TaSi3C4 (space group P3m1), +3% uniaxial strain along [11-20], other dimensions held
functional: GFN1-xTB (tight binding)
calculated band gap E_g: 0.00 eV

VSnTiSe6 (vanadium tin titanium selenide) (space group P3m1, #156)
functional: DFT (LDA)
calculated band gap E_g: 0.00 eV

WRuIr2O8 (tungsten ruthenium iridium oxide) (space group Cmmm, #65), biaxially strained by +1% in the (010) plane, cell otherwise fixed
functional: DFT-PBE
calculated band gap E_g: 0.00 eV

intermetallic Ni2SnBi (space group P-6m2, #187)
functional: DFT-r2SCAN
calculated band gap E_g: 0.00 eV